monoclinic ZrO2 in P21/c, W on Zr's site, charge 0, spin 1, about C1 symmetry, nucleus: O with 1 W at 2.15 Å and 3 Zr at 2.16 to 2.27 Å, 2.15 Å from the atom with the most spin by DD-PBE0 on HSE06 geometries → Fermi contact hyperfine coupling a_iso of ¹⁷O 0.68 MHz, anisotropic ¹⁷O hyperfine coupling constant b (A∥ = a + 2b) 2.11 MHz, nuclear quadrupole coupling constant of ¹⁷O -1.96 MHz, ∫(ρ↑ − ρ↓) dV over the atom's Voronoi cell 0.062 electrons
ferroelectric orthorhombic HfO2, fluorine-carbon pair (F_O–C_O), charge 0, spin 1/2, on the O site with 3 Hf at a mean 2.10 Å and the O site with 4 Hf at a mean 2.18 Å, about C1 symmetry, nucleus: O with 3 Hf at 2.01 to 2.17 Å, 2.82 Å from the atom with the most spin by PBEsol on HSE06 geometries (remark: this charge is never the stable one; the electron may be partly the host's own) → Fermi contact hyperfine coupling a_iso of ¹⁷O -6.85 MHz, anisotropic ¹⁷O hyperfine coupling constant b (A∥ = a + 2b) -3.62 MHz, nuclear quadrupole coupling constant of ¹⁷O 1.48 MHz, ∫(ρ↑ − ρ↓) dV over the atom's Voronoi cell 0.023 electrons
α-Al2O3, vacancy-hafnium pair (Va_O–Hf_Al), charge -1, spin 1, about C1 symmetry, nucleus: O with 4 Al at 1.82 to 2.07 Å, 3.05 Å from the atom with the most spin by r2SCAN on HSE06 geometries (remark: the ground state is unsure; in a test radical the isotropic part was over 25% off the all-electron value) → Fermi contact hyperfine coupling a_iso of ¹⁷O -40.9 MHz, anisotropic ¹⁷O hyperfine coupling constant b (A∥ = a + 2b) -3.69 MHz
hafnium zirconium oxide HfZrO4 in Pc, #7, aluminum-aluminum pair (Al_Zr–Al_Hf), polar orthorhombic phase, Hf and Zr in alternate (001) planes, charge -1, spin 1/2, about C1 symmetry, nucleus: O with 2 Hf at 2.00 to 2.19 Å and 1 Zr at 2.14 Å, 2.69 Å from the atom with the most spin by PBEsol on HSE06 geometries (remark: this charge is never the stable one) → Fermi contact hyperfine coupling a_iso of ¹⁷O -6.76 MHz, anisotropic ¹⁷O hyperfine coupling constant b (A∥ = a + 2b) -12.8 MHz, nuclear quadrupole coupling constant of ¹⁷O 1.66 MHz, ∫(ρ↑ − ρ↓) dV over the atom's Voronoi cell 0.080 electrons
β-Ga2O3 in C2/m, Be on Ga's site next to Hf on Ga's site, charge +1, spin 1/2, on the Ga site with 4 O at a mean 1.84 Å and the Ga site with 6 O at a mean 2.00 Å, about C1 symmetry, nucleus: O with 1 Be at 1.87 Å and 2 Ga at 2.11 Å, with the most spin by PBEsol on HSE06 geometries → Fermi contact hyperfine coupling a_iso of ¹⁷O -26.9 MHz, anisotropic ¹⁷O hyperfine coupling constant b (A∥ = a + 2b) -96.0 MHz, nuclear quadrupole coupling constant of ¹⁷O -8.63 MHz, ∫(ρ↑ − ρ↓) dV over the atom's Voronoi cell 0.663 electrons